TaAu intermetallic [P4/nmm] by PBE -> cell volume per atom 17.9 Å^3/atom
NiFe<sub>4</sub>Ti<sub>3</sub>O<sub>12</sub> (nickel iron titanium oxide) [P1] by r²SCAN+U (remark: the magnetic order is undecided) -> largest site-resolved magnetic moment 3.94 μ_B, J<sub>s</sub> 0.00 T, E(lowest non-FM order) − E(FM) -28 meV per magnetic atom
V<sub>4</sub>Ni<sub>2</sub>N (vanadium nickel nitride) [Fd-3m] by r2SCAN -> cell volume per atom 11.2 Å^3/atom
Ho<sub>5</sub>O<sub>5</sub>BrCl<sub>4</sub> [P4/ncc] by r²SCAN+rVV10 -> incompressibility 39 GPa
Ca2GdF7 [Immm] by r2SCAN -> ΔE<sub>f</sub> -4.22 eV/atom
KBa<sub>3</sub>Nd<sub>2</sub>Zn<sub>12</sub> intermetallic [Imm2] by r2SCAN -> mass density 5.64 g cm⁻³, ΔE vs. competing phases 62 meV atom⁻¹, density of states at the Fermi level 0.65 per eV per atom
vacancy-ordered double perovskite Cs2TeBr6 [Fm-3m] by r²SCAN+rVV10 -> magnetization M 0.00 μ_B/atom
HfZrN2 [P63/mmc] by r2SCAN -> ΔE<sub>f</sub> -1.97 eV/atom
LiGaH<sub>4</sub> (lithium gallium hydride) [P3<sub>1</sub>21] by r2SCAN -> incompressibility 9 GPa
Ge<sub>2</sub>SeS<sub>3</sub> [P222<sub>1</sub>] by HSE06 -> calculated minimum direct band gap 3.17 eV
La2Pt7 [R-3m], no spin by r2SCAN -> incompressibility 177 GPa
SrMg<sub>2</sub>(PO<sub>4</sub>)<sub>2</sub> [P-3] by r2SCAN -> cell volume per atom 14.3 Å^3/atom